| Compound | System | Functional | Calculated band gap [eV] | expt. |
|---|---|---|---|---|
| t-ZrO2 | 15 GPa | DD-RSH-CAM | 6.7 | ZrO2 (tetragonal, P42/nmc) at ambient pressure: band gap = 5.8 eV |